{"formula": "Y at the Mo Σ3 (112) symmetric tilt GB with [1-10] tilt axis (bcc)", "case": "on the Mo site under the strongest compression, 1 solute/0.73 nm²", "xc": "r2SCAN", "remark": "this method missed its lab check", "segregation energy from a substitutional site in bulk Mo (negative if bound) [eV]": 0.11}